Calculated properties

y-yttrium disilicate, missing silicon atom, reduced coordinates (0.15, 0.25, 0.57), position 2e | HSE06 | transition level above valence band (+1/0): 2.34 eV | transition level below conduction band (+1/0): 4.73 eV | transition level above valence band (0/-2): 3.15 eV | transition level below conduction band (0/-2): 3.92 eV | transition level above valence band (-2/-4): 3.92 eV | transition level below conduction band (-2/-4): 3.15 eV